Compound; Symmetry; Method; Result; experimental value
NaBeH3; Pnma; HSE06, of the electrons alone, at long wavelengths; "birefringence Δn 0.070; refractive index n 1.662"; -
CaCl2; Pbcn; DFT-HSE06; calculated minimum direct band gap 7.17 eV; CaCl2 (Pnnm): band gap = 10.5 eV (single crystal, XPS and quantum yield)